Calculated properties

Q: What does PBEsol + transition-state theory with r2SCAN vibrations give for Al2Ti [Cmmm] (0.2 at.% excess Al, with the a axis shorter than b) (remark: the same calculation in r2SCAN missed its lab check on diffusion in compounds; a lower path may exist)?
A: The activation energy for net-transport (non-tracer) diffusion of whole formula units along the a axis at 300 °C is 3.03 eV, the log10 D_a of whole formula units (D_a in cm²/s, net transport along a, not tracer) at 100 °C is -43.3, the log10 D_a of whole formula units (D_a in cm²/s, net transport along a, not tracer) at 300 °C is -28.7 and the log10 D_a of whole formula units (D_a in cm²/s, net transport along a, not tracer) at 400 °C is -24.7.

Task: estimate the PBEsol + transition-state theory with r2SCAN vibrations result for HfSi2 [Cmcm, #63] (stoichiometric composition) (remark: the same calculation in r2SCAN missed its lab check on diffusion in compounds; a lower path may exist).
Answer: diffusion activation energy Q in the b direction at 300 °C for net transport of entire formula units (not tracer diffusion) 5.99 eV, log10[D_f.u. (cm² s⁻¹)] for net mass transport, not tracer diffusion, at 100 °C, ∥ b -79.9, log10[D_f.u. (cm² s⁻¹)] for net mass transport, not tracer diffusion, at 300 °C, ∥ b -51.7 and log10[D_f.u. (cm² s⁻¹)] for net mass transport, not tracer diffusion, at 400 °C, ∥ b -43.9

Task: estimate the PBEsol + transition-state theory with r2SCAN vibrations result for YSi [Cmcm] (stoichiometric crystal) (remark: the same calculation in r2SCAN missed its lab check on diffusion in compounds; a lower path may exist).
Answer: diffusion activation energy Q in the b direction at 300 °C for net transport of entire formula units (not tracer diffusion) 4.93 eV, log10[D_f.u. (cm² s⁻¹)] for net mass transport, not tracer diffusion, at 100 °C, ∥ b -66.0, log10[D_f.u. (cm² s⁻¹)] for net mass transport, not tracer diffusion, at 300 °C, ∥ b -42.7 and log10[D_f.u. (cm² s⁻¹)] for net mass transport, not tracer diffusion, at 400 °C, ∥ b -36.3

Task: estimate the r2SCAN + transition-state theory with r2SCAN vibrations result for NiSi [Pnma, #62] (0.2 atomic percent excess nickel) (remark: this method missed its lab check on diffusion in compounds; a lower path may exist).
Answer: E_a of the formula-unit net-transport diffusivity (not tracer) at 300 °C, ∥ c 2.49 eV, log10 D_c of whole formula units (D_c in cm²/s, net transport along c, not tracer) at 100 °C -33.7, log10 D_c of whole formula units (D_c in cm²/s, net transport along c, not tracer) at 300 °C -22.2, log10 D_c of whole formula units (D_c in cm²/s, net transport along c, not tracer) at 400 °C -18.9, D_0,c(formula unit), net transport, not tracer 0.5 cm²/s and activation volume of the effective mass-transport diffusion coefficient of complete formula units, non-tracer, ∥ c 0.44 atomic volumes